Computed values

Crystal & Case & Method & Remark & Energy difference between final and initial states, E_f − Ei [eV] \\
\hline
a Ge dangling bond (backed by three Ge) near the interface of GeO2 on Ge(001) & 0.9 Å into the Ge from interface 1, total charge 0, reaction: Ge• + HF → Ge-F + H & HSE06 & one path at one site in one model; not checked against measurements & 1.84 \\
a Si dangling bond (backed by two Si and one O) near the interface of Al2O3 on Si(001) & 0.6 Å into the Si from interface 1, the upper (001) face of Si against Al2O3, total charge 0, reaction: Si• + HCl → Si-Cl + H & r2SCAN+rVV10 & one path at one site in one model; the released atom ends up bonded, not free; the products have a lower arrangement; not checked against measurements & -0.84 \\
threefold-coordinated Ga atom with one dangling bond and three N neighbours, near the interface between SiO2 and the polar faces of Al0.25Ga0.75N & 0.6 Å into the Al0.25Ga0.75N from interface 1, the metal face, (0001), of Al0.25Ga0.75N against SiO2, total charge 0, reaction: Ga• + HF → Ga-F + H & HSE06 & one path at one site in one model; the released atom ends up bonded, not free; an end point may not be fully relaxed; the start is hardly a minimum; the path dips below its end; not checked against measurements & -1.03 \\
N dangling bond bonded to three Ga, close to the interface of SiO2 on polar GaN faces & 0.9 Å into the GaN from interface 2, the N face, (000-1), of GaN against SiO2, total charge 0, reaction: N• + H2 → N-H + H & RPBE & one path at one site in one model; not checked against measurements & -0.21 \\
threefold-coordinated Ga atom with one dangling bond and three N neighbours, near the interface between Si3N4 and the polar faces of Al0.25Ga0.75N & 0.6 Å into the Al0.25Ga0.75N from interface 1, the metal face, (0001), of Al0.25Ga0.75N against Si3N4, total charge 0, reaction: Ga• + H2 → Ga-H + H & RPBE & one path at one site in one model; the released atom ends up bonded, not free; an end point may not be fully relaxed; the path dips below its start; not checked against measurements & 0.32 \\
threefold-coordinated Si atom bonded to two N and one O, close to the Si2N2O/Si(001) interface & 3.4 Å into the amorphous Si2N2O from interface 2, total charge 0, reaction: Si-H → bare Si + H on a nearby anion & HISS & one path at one site in one model; not checked against measurements & 2.89 \\
an As dangling bond (backed by one As, one Ga and one In) near the interface of Al2O3 on As-terminated In0.5Ga0.5As(001) & 1.4 Å into the In0.5Ga0.5As from interface 2, the lower As-terminated (001) face of In0.5Ga0.5As against Al2O3, total charge 0, reaction: among the atoms of As• + HCl, a step that breaks As-H and forms As-H & RPBE & one path at one site in one model; not checked against measurements & -0.14 \\
Ge DB backed by three Ge atoms near the Ge(001)/Al2O3 interface & 0.7 Å into the Ge from interface 1, the upper (001) face of Ge against Al2O3, total charge 0, reaction: among the atoms of Ge• + HF, a step that breaks Ge-Ge and O-H and forms Ge-H and Ge-O & LC-ωPBE & one path at one site in one model; not checked against measurements & 1.65 \\
Si dangling bond (back-bonded to two Ge and one Si) near the HfO2/SiO2/Si0.75Ge0.25(001) interface with Si0.75Ge0.25 strained to Si & 0.6 Å into the Si0.75Ge0.25 from interface 4, the lower (001) face of Si0.75Ge0.25 against SiO2, total charge 0, reaction: Si-H + H′2 → Si-H′ + HH′ & HISS & one path at one site in one model; the same calculation in HSE06 missed its lab check & 0.00 \\
a-HfO2/a-InGa3Zn2O8 interface with a nearby oxygen vacancy & 0.7 Å into the amorphous InGa3Zn2O8 from interface 1, total charge +2, reaction: H in the O vacancy + H on a nearby anion → the vacancy + H2 & r2SCAN & one path at one site in one model; the H2 is bound to the site; the end is hardly a minimum; the reactants have a lower arrangement; not checked against measurements & 1.02 \\
O vacancy near the amorphous SiO2/amorphous InGaZnO4 interface (model 2) & 5.4 Å into the amorphous SiO2 from interface 1, total charge 0, reaction: Si-Si + H2S → Si-SH + H-Si & RPBE & one path at one site in one model; an end point may not be fully relaxed; the path dips below its start; not checked against measurements & 0.06 \\
Si dangling bond (backed by two Si and one O) near the interface of SiO2 on Si(001) (model 3) & 0.7 Å into the Si from interface 2, total charge 0, reaction: Si• + HF → Si-F + H & LC-ωPBE & one path at one site in one model; the released atom ends up bonded, not free; not checked against measurements & -0.71 \\
regular Si-O bond near the interface of HfO2/SiO2 on Si(001) & 1.7 Å into the amorphous SiO2 from interface 1, the upper (001) face of Si against SiO2, total charge 0, reaction: among the atoms of Si-O + H2O, a step that breaks Hf-O and O-H and forms O-H and Si-O & r2SCAN+rVV10 & one path at one site in one model; not checked against measurements & 2.38 \\
a regular Hf-O bond near the interface of amorphous HfO2 on amorphous InGaZnO4 & 1.5 Å into the amorphous HfO2 from interface 2, total charge 0, reaction: Hf-O + H2 → Hf-H + H-O & RPBE & one path at one site in one model; not checked against measurements & 0.36 \\
N-Si2 dangling bond near the polar GaN/Si3N4 interfaces & 2.7 Å into the amorphous Si3N4 from interface 1, the Ga face, (0001), of GaN against Si3N4, total charge 0, reaction: N-H + H′2 → N-H′ + HH′ & r2SCAN+rVV10 & one path at one site in one model; the bonds that change differ from those named; not checked against measurements & -1.09 \\
Si DB backed by three Si atoms near the Si(001)/HfO2 interface & 0.6 Å into the Si from interface 1, the upper (001) face of Si against HfO2, total charge +1, reaction: among the atoms of Si-H + H on an anion, a step that breaks Si-H and O-H and forms Si-H and O-H & HSE06 & one path at one site in one model; the reactants have a lower arrangement; the end differs between HSE06 and r2SCAN; this method missed its lab check & 0.00 \\
regular zinc-oxygen bond near the interface of amorphous HfO2 on amorphous InGaZn4O7 & 0.2 Å into the amorphous HfO2 from interface 1, total charge 0, reaction: among the atoms of Zn-O + HF, a step that breaks Zn-O, Zn-O, Hf-O, Hf-F, Hf-O, Hf-O, Hf-F, Hf-O and O-H and forms Ga-O, Hf-O, Hf-O, Hf-O, Hf-F, Hf-F and O-H & HISS & one path at one site in one model; not checked against measurements & 0.26 \\
a Si dangling bond (backed by two C and one N) near the interface of nitrided SiO2 on 4H-SiC(11-20) & 0.6 Å into the 4H-SiC from interface 1, total charge 0, reaction: Si• + H2 → Si-H + H & r2SCAN+rVV10 & one path at one site in one model; the same calculation in HSE06 missed its lab check & 0.54 \\
SiO2 on Si0.75Ge0.25(001) strained to Si & Si dangling bond (backed by two Si and one Ge, a model of the Pb1 centre) near the interface, 1.0 Å into the Si0.75Ge0.25 from interface 1, total charge 0, reaction: Si• + HCl → Si-Cl + H & RPBE & one path at one site in one model; not checked against measurements & 1.48 \\
O vacancy near the interface of the (001) face of monoclinic HfO2 on amorphous SiO2 & 2.2 Å into the amorphous SiO2 from interface 1, total charge 0, reaction: among the atoms of Si-Si + HF, a step that breaks Hf-F, O-Si, Si-F, Si-O and Si-H and forms Si-H and Si-F & HSE06 & one path at one site in one model; not checked against measurements & 1.89 \\
O vacancy near the amorphous-Al2O3/bixbyite-In2O3(001) interface & 0.1 Å into the amorphous Al2O3 from interface 1, total charge +2, reaction: H in the O vacancy + H on a nearby anion → the vacancy + H2 & HSE06 & one path at one site in one model; an end point may not be fully relaxed; may include a change elsewhere in the stack; the path dips below its end; the reactants have a lower arrangement; not checked against measurements & -0.15 \\
regular O atom near the interface of amorphous SiO2 on β-Ga2O3(-201) & 5.8 Å into the amorphous SiO2 from interface 2, total charge +1, reaction: among the atoms of O-H, a step that breaks O-H and forms O-H & r2SCAN & one path at one site in one model; not checked against measurements & 0.32 \\
a regular Al-O bond near the interface of amorphous Al2O3 on amorphous InGaZnO4 & 0.3 Å into the amorphous InGaZnO4 from interface 1, total charge 0, reaction: among the atoms of Al-O + HF, a step that breaks In-O, In-O, In-O, In-O, In-O, O-Al and O-H and forms In-F, In-O, In-O, In-O, In-O, O-Al and O-H & HSE06 & one path at one site in one model; may include a change elsewhere in the stack; not checked against measurements & 0.18 \\
a regular O atom near the interface of amorphous HfO2 on amorphous In3GaZn2O8 & 2.0 Å into the amorphous HfO2 from interface 1, total charge +1, reaction: O-H → H on another O, sought towards the channel's middle & HISS & one path at one site in one model; the end differs between HSE06 and r2SCAN; not checked against measurements & 0.44 \\